Calculated properties

compound	space group	functional	remark	r2SCAN-BTE κ_l ∥ a at 300 K [W/mK]	lattice thermal cond. κ_latt ∥ b (T = 300 K, r2SCAN, Boltzmann eq.) [W/mK]	lattice thermal conductivity κ_L in the c direction at 300 K from the phonon BTE with the r2SCAN functional [W/mK]	direction-averaged phonon thermal conductivity of the isotopically pure crystal at 300 K from the Boltzmann transport equation with r2SCAN [W/mK]	highest principal lattice thermal conductivity (LTC) at 300 K from an r2SCAN phonon BTE calculation [W/mK]
rhombohedral Bi₂MnTe₄	#166	r2SCAN+rVV10	without scattering by spins	1.75	1.75	0.66	1.40	1.75